First-principles data

We ran r2SCAN on Ba substituting for Sr in SrPd5 (P6/mmm) (1 in 6) and found that its lattice parameter a is 5.438 Å, its lattice parameter c is 4.393 Å, its average distance from the impurity site to the 18 nearest atoms is 3.398 Å and its lattice volume change on a per-atom basis is 0.657 %.

When a freestanding sheet of CdBrI (P3m1, no. 156) (1 ML) is calculated with PBE+D3(BJ), the formation enthalpy is -0.9 eV per atom.

We ran HSE06@PBE on the (100) face of BaZnPF (P4/nmm, no. 129) (8.3 Å thick) and found that its calculated band gap is 2.0 eV.

When the (11-20) face of SnGe (R-3m, no. 166) (d_slab = 4.4 Å, hydrogen termination) is calculated with PBE, the electron affinity is 3.6 eV.